DFT results

Hf3S2SeTe3 (P31m), sheet, 2 layers
functional: TM
mean density of states in a window of roughly ±0.2 eV centred on EF: 0.172 states/eV per atom

Zr6CN2(10-10) surface (P-31m), 4.9 Å film
functional: LDA
mean density of states in a window of roughly ±0.2 eV centred on EF: 0.915 states/eV per atom